{"formula": "NiAg7", "sg": "Fm-3m", "xc": "r2SCAN", "electronic density of states near the Fermi level (within about 0.2 eV) [states/eV per atom]": 0.279}
{"formula": "Nb2MoNi", "sg": "P4/mmm", "xc": "MACE-MPA-0 (machine-learned potential)", "remark": "without LO-TO splitting", "highest-frequency Γ mode without LO–TO splitting [cm-1]": 199}
{"formula": "SrAl2C2", "sg": "P-3m1", "xc": "r²SCAN+SOC", "hole effective mass mh* harmonically averaged over directions [m0]": 0.459}
{"formula": "Ag2CaSnCl6", "sg": "R3", "xc": "HSE06", "calculated VBM–CBM gap [eV]": 4.39}